AgCu2AsTe4 (I-42m) / hybrid DFT (HSE06) (remark: doubtful) / theoretical smallest direct gap 0.291 eV
MgPbF6 (R-3) / GW (G₀W₀@HSE06) / theoretical smallest direct gap 5.423 eV
PbHg4Se4Te (I-4m2) / GW (G₀W₀@HSE06) / theoretical smallest direct gap 0.476 eV
ScAlPAs (Cc) / DFT-PBEsol / theoretical smallest direct gap 1.388 eV
FeGa3 (P42/mnm) / DFT (LDA) / theoretical smallest direct gap 0.659 eV
ordered K0.5Na0.5ZnSb (P-3m1) / PBE0-1/3 / theoretical smallest direct gap 2.622 eV
Be4CdZn3Te8 (P3m1) / DFT (r2SCAN) / theoretical smallest direct gap 1.994 eV
tolovkite (IrSbS) (P213) / DD-r2SCANH / theoretical smallest direct gap 2.207 eV
ordered Mg0.75Zn0.25Se (R-3m) / RS-DDH / theoretical smallest direct gap 2.228 eV
ZnMoO4 (P2/c) / LC-ωPBE / theoretical smallest direct gap 9.229 eV; vs measured: band gap = 3.22 eV (wolframite)
Tl4AgBr3I2 (C2/m) / r2SCAN+SOC / theoretical smallest direct gap 2.287 eV
AuAgCl6 (P312), under +1.12% shear between [0001] and [1-100] / PBE0 / theoretical smallest direct gap 1.586 eV
K2LiTlI4 (P2/m) / TASK / theoretical smallest direct gap 5.324 eV
In3GaAl2N6 (P3m1) / M06-SX / theoretical smallest direct gap 1.866 eV
ordered Mg0.5Cd0.5Se (R3m), -3.6% strain along the [0001] axis, no transverse cell relaxation / DFT (r2SCAN) / theoretical smallest direct gap 1.984 eV
ordered Ca2NCl0.5I0.5 (R-3m) / PBEsol+D3(BJ) / theoretical smallest direct gap 2.213 eV
pirquitasite (Ag2ZnSnS4) (I-4), pressure: 8 GPa / TASK / theoretical smallest direct gap 1.798 eV
RbPbIrH6 (F-43m) / vdW-DF-cx / theoretical smallest direct gap 2.194 eV
InBAl6N8 (P3m1) / r2SCAN+SOC / theoretical smallest direct gap 1.492 eV
Ir2SbAsSe2 (P21), -2.25% uniaxial strain along [001] / r2SCAN0 / theoretical smallest direct gap 2.917 eV
BaScLiSSe2 (Cmcm), ε_biax = +2% in the (100) plane, all other strains zero / GW (G₀W₀@r2SCAN) / theoretical smallest direct gap 2.931 eV
B3P2Sb (P3m1) / GW (G₀W₀@HSE06) / theoretical smallest direct gap 2.056 eV
ilmenite-type ZnTiO3 (R-3), +2.4% biaxial strain in the (0001) plane, other dimensions held / DFT (LDA) / theoretical smallest direct gap 3.023 eV; vs measured: unstrained ZnTiO3 (R-3): band gap = 3.06 eV
Cs3RbI4 (Cmmm), on the lattice of Cs3RbBr4 / hybrid DFT (HSE06) / theoretical smallest direct gap 5.161 eV
chalcopyrite MgSnAs2 (I-42d), on the lattice of CdSnAs2 / hybrid DFT (HSE06) / theoretical smallest direct gap 1.154 eV
AgP2 (P21/c) / DFT (LDA) / theoretical smallest direct gap 0.615 eV
AgCu2PSe4 (I-42m) / HLE17 / theoretical smallest direct gap 0.784 eV
NaMg3ZnPAs2 (Pmm2) / DFT (LDA) / theoretical smallest direct gap 0.895 eV
chalcopyrite AgGaSe2 (I-42d), +2.4% uniaxial strain along [110], other dimensions held / evGW0@r2SCAN / theoretical smallest direct gap 1.323 eV; vs measured: unstrained AgGaSe2 (I-42d): band gap = 1.83 eV (direct)
BaSrZnTeO6 (Cm) / DFT-PBEsol / theoretical smallest direct gap 1.318 eV
LaLu3N2Se2F2 (Cm) / DD-r2SCANH+SOC / theoretical smallest direct gap 3.264 eV
S (P3221), -0.75% strain applied along the [0001] axis / HSE06+D3 / theoretical smallest direct gap 3.696 eV / energy relative to the unstrained cell 0.616 meV/atom / uniaxial stress, positive in tension -0.965 GPa